Calculated properties

a mean-field microkinetic model on optB88-vdW//rev-vdW-DF2 (worse than guessing on published processes) predicts that thermal ALD of Ni onto the Ni(111) surface, NiCp(NO) pulse then N₂H₄ pulse (doses: 10 Pa for 2 s then 100 Pa for 10 s, with 5 s purges) (remark: this model missed its lab check; the model has no sink for the precursor's carbon, so any that stays limits growth; saturation is unsure, as dense layers rebuild the surface; self-limited growth) has a net Ni growth per cycle (400 °C) of 3.9 atoms/nm².